Formula & System & Functional & Remark & Quadrupole coupling C_Q of ¹¹⁵In [MHz] & Field-gradient asymmetry η \\
\hline
amorphous InGaZnO4 & In atom (bonded to 5 O; 3.43 Å from the defect) at interstitial H (charge -1; as H on metal; nearest metals Zn at 1.7 Å, Ga at 1.7 Å, Ga at 3.1 Å, In at 3.4 Å and In at 3.4 Å) & r²SCAN & such values missed their lab check, which had only other elements; a learned potential made the glass; usually not the lowest form at this charge; includes a lasting rearrangement of the glass & 250 & 0.44 \\